Computed values

crystal & case & method & zero-point correction to the activation barrier (from the adsorbed state) [eV] & zero-point correction to the transition-state energy (relative to the separated reactants) [eV] & zero-point correction to the adsorption energy before reaction [eV] & zero-point correction to the reaction energy (from the separated reactants to the product) [eV] \\
\hline
otherwise H-terminated Si(001)-(2×1) & reaction Si2H6(g) → SiH3* + SiH3* (dissociative adsorption; SiH3 goes to the Si atom and SiH3 to the C atom) at the two atoms of one dimer (bare Si and bare C), 2.36 nm² simulation cell & r2SCAN+rVV10 & -0.05 & -0.02 & 0.03 & 0.06 \\